Simulation summary

At the r²SCAN level, Ti<sub>5</sub>AuGa<sub>4</sub> in P4/mmm, no. 123 shows a states at the Fermi level of 0.61 per eV per atom.

At the r²SCAN level, Sc<sub>2</sub>AgIn in Fm-3m, no. 225 shows a states at the Fermi level per eV per atom of its element (Sc 3d) of 1.00, a states at the Fermi level per eV per atom of its element (Ag 4d) of 0.064, a states at the Fermi level per eV per atom of its element (In 5s) of 0.006 and a states at the Fermi level per eV per atom of its element (In 5p) of 0.088.

According to r²SCAN, GdCo12B6 in R-3m has a shear modulus of 120 GPa, a Young's modulus of 303 GPa, a Poisson ratio of 0.27, a density of 8.29 g/cm³, a hydrostatic bulk modulus of 217 GPa and a universal anisotropy index of 0.20.

According to r²SCAN, Ti5ZnBi2 in I4/mcm has a states at Fermi level with spin-orbit coupling of 0.64 per eV per atom.